NiAu8 (I4/mmm), (001) surface plane, film 8.0 angstroms in thickness
functional: GGA-PBEsol
vacuum work function: 5.15 eV

Zn7SSe6 (Imm2), neutral Zn self-interstitial, 28-atom simulation cell, with respect to the elemental phases
functional: MACE-MPA-0 (machine-learned potential)
ΔEf: 2.31 eV

ZrTa5Ru6 (P2/m)
functional: GGA-PBEsol
lowest q = 0 optical phonon frequency ν_opt (minus sign if imaginary): 79.93 cm⁻¹

MgTeMoO6 (P21212), 2D sheet, number of layers: 1
functional: r²SCAN+rVV10
E_vac − E_VBM: 8.20 eV

NaCd2InS4 (I-42m), (100) surface plane, film 9.0 angstroms in thickness
functional: GGA-PBEsol
surface energy: 0.57 J/m^2

WPt4 (I4/m)
functional: r²SCAN
N(E) within ~0.2 eV of EF: 0.803 states/eV per atom

V2Ru3Ge2 (R3m), (11-20) surface, 4.1 Å film
functional: r²SCAN
vacuum work function: 4.48 eV

Ta4Nb5 (P-3m1), Hf atom occupying a Ta lattice site (next to 8 Nb), sublattice concentration 1/16
functional: HSE
N(E) within ~0.4 eV of EF: 1.159 states/eV per atom